Compound; Symmetry; Theory; Result
tetragonal Pb3Lu; No. 139; r2SCAN; mean atomic volume 28.2 Å3/atom
LiCrH2; P4/mmm; r2SCAN; net magnetic moment μ 0.00 μ_B/atom
Rb2V2HCl5; Amm2; r2SCAN+U+rVV10; formation energy from the elements -1.65 eV per atom
triclinic AlHg2Br4; No. 2; r2SCAN+rVV10; computed minimum direct energy gap 2.18 eV
monoclinic Re2Y5O12; No. 12; PBE; "maximum local moment m_max 0.18 μB; volume magnetization μ0M 0.00 T; magnetic energy difference ΔE = E_other − EFM (lowest-energy other order) -9 meV per magnetic atom"
orthorhombic Al2Ni2Er3Si2; No. 38; PBEsol; formation energy from the elements -0.77 eV per atom
hexagonal Bi2CuMn2; No. 187; r2SCAN; net magnetic moment μ 1.61 μ_B/atom
LaCu; Pm-3m; r2SCAN; mean atomic volume 24.3 Å3/atom